Calculated properties

GGA-PBEsol predicts that orthorhombic NaGe6 (Cmcm) has a density of 4.914 g/cm³, a mean distance to the nearest neighbour of 2.602 Å, a lattice constant a of 4.090 Å, a lattice constant b of 11.66 Å, a lattice constant c of 13.01 Å and a mean distance from Ge to its 4 nearest neighbours of 2.507 Å.
GGA-PBEsol predicts that Bi3SbO6 (Pc) has a density of 8.845 g/cm³, a mean distance to the nearest neighbour of 2.132 Å, a lattice constant a of 5.824 Å, a lattice constant b of 7.951 Å, a lattice constant c of 7.491 Å and a β of the conventional cell of 113.9 °.
r²SCAN gives cubic BaSrTaNbO6 (F-43m) a density of 7.321 g/cm³, a mean distance to the nearest neighbour of 2.195 Å, a lattice constant a of 8.142 Å, a mean distance from Ba to its 12 nearest neighbours of 2.879 Å and a mean distance from Sr to its 12 nearest neighbours of 2.879 Å.
r²SCAN predicts that orthorhombic Hf6Re2WPt3 (Cmmm) has a density of 17.19 g/cm³, a mean distance to the nearest neighbour of 2.832 Å, a lattice constant a of 4.711 Å, a lattice constant b of 14.12 Å, a lattice constant c of 6.427 Å and a mean distance from Re to its 8 nearest neighbours of 2.824 Å.
r²SCAN gives triclinic ordered Ta0.5Nb1.5S5 (P1) a density of 4.110 g/cm³, a mean distance to the nearest neighbour of 2.282 Å, a lattice constant a of 6.317 Å, a lattice constant b of 6.856 Å, a lattice constant c of 8.222 Å and a mean distance from Ta to its 6 nearest neighbours of 2.507 Å.
r²SCAN gives tetragonal Zr4Cu4SiGe3As4 (I-42m) a density of 7.306 g/cm³, a mean distance to the nearest neighbour of 2.602 Å, a lattice constant a of 5.224 Å, a lattice constant c of 19.40 Å, a mean distance from Ge to its 8 nearest neighbours of 2.736 Å and a mean distance from Si to its 8 nearest neighbours of 2.729 Å.
r²SCAN gives rhombohedral MoWRu6Ge8 (R3) a density of 10.44 g/cm³, a mean distance to the nearest neighbour of 2.452 Å, a lattice constant a of 6.917 Å, a lattice constant c of 16.90 Å, a mean distance from W to its 13 nearest neighbours of 2.784 Å and a mean distance from Mo to its 13 nearest neighbours of 2.809 Å.
GGA-PBEsol gives monoclinic TiCoRh (P2/c) a density of 9.055 g/cm³, a mean distance to the nearest neighbour of 2.498 Å, a lattice constant a of 5.201 Å, a lattice constant b of 7.438 Å, a lattice constant c of 8.215 Å and a β of the conventional cell of 104.5 °.
r2SCAN+D3(BJ) predicts that Zr3S2TeSe3 (P1) has a density of 5.030 g/cm³, a mean distance to the nearest neighbour of 2.638 Å, a lattice constant a of 6.545 Å, a lattice constant b of 6.547 Å, a lattice constant c of 7.245 Å and a mean distance from Se to its 3 nearest neighbours of 2.694 Å.
r²SCAN gives orthorhombic Co2Ni2InSnSb2 (Pmm2) a density of 8.762 g/cm³, a mean distance to the nearest neighbour of 2.546 Å, a lattice constant a of 3.888 Å, a lattice constant b of 5.152 Å, a lattice constant c of 6.739 Å and a mean distance from In to its 6 nearest neighbours of 2.607 Å.
r2SCAN+D3(BJ) predicts that tetragonal Pd5SnSe2 (I4/mmm) has a density of 9.348 g/cm³, a mean distance to the nearest neighbour of 2.575 Å and a mean distance from Se to its 4 nearest neighbours of 2.496 Å.
r²SCAN gives orthorhombic In2AlGaNAs3 (Aem2) a density of 5.382 g/cm³, a mean distance to the nearest neighbour of 2.264 Å, a lattice constant a of 7.922 Å, a lattice constant b of 7.972 Å, a lattice constant c of 11.04 Å and a mean distance from Al to its nearest neighbour of 1.898 Å.